Simulation summary

crystal; symmetry; system; theory; remark; result; experiment
Hf4SSe6Te; Cm, monoclinic; neutral Te antisite on the Se site (Te_Se) (site 4 of 6), calculated in a cell of 36 atoms; HSE06+D3(BJ); -; "computed widest gap near the Fermi level 0.687 eV; computed gap between filled and empty levels 0.687 eV"; -
In2GaP3; Pmn21, orthorhombic; neutral O interstitial defect (O_i), calculated in a cell of 24 atoms; hybrid DFT (HSE06); -; "computed widest gap near the Fermi level 1.664 eV; computed gap between filled and empty levels 1.664 eV"; -
Ga2SnI6; R3, rhombohedral; Sn-site In (In_Sn), 1 in every 4 substituted; DD-PBE0; -; "computed widest gap near the Fermi level 1.547 eV; computed gap between filled and empty levels 1.123 eV; net spin moment of the cell 1 μB; largest spin moment on one atom 0.340 μB"; -
CsAcTe2; R-3m, rhombohedral; Te-site Sb (Sb_Te), doped with 12.5% antimony; hybrid DFT (HSE06); doubtful: the cells may be in different spin or electronic states, so their differences needn't come from the stated change; "computed widest gap near the Fermi level 1.582 eV; computed gap between filled and empty levels 0.000 eV"; -
chalcopyrite AgAlSe2; I-42d; Co substituting for Al, 25% Co; hybrid DFT (HSE06); -; "computed widest gap near the Fermi level 1.856 eV; computed gap between filled and empty levels 0.000 eV; largest spin moment on one atom 2.509 μB"; undoped AgAlSe2 (chalcopyrite, I-42d): band gap 2.55 eV
orthorhombic strontium tin oxide; Pnma, orthorhombic; Sr-site Lu (Lu_Sr), 1 in every 8 substituted; hybrid DFT (HSE06); -; "computed widest gap near the Fermi level 3.284 eV; computed gap between filled and empty levels 0.000 eV"; undoped SrSnO3 (Pnma): band gap 4.16 eV
Fr2TlAlF6; Fm-3m, cubic; Al-site Ge (Ge_Al), doped with 14.3% germanium; r²SCAN+D3(BJ); -; "computed widest gap near the Fermi level 3.581 eV; computed gap between filled and empty levels 0.715 eV"; -
La3YO6; P-6m2; neutral Y-on-La antisite (site 2 of 3), 30-atom cell; BEEF-vdW; -; "computed widest gap near the Fermi level 1.695 eV; computed gap between filled and empty levels 1.695 eV"; -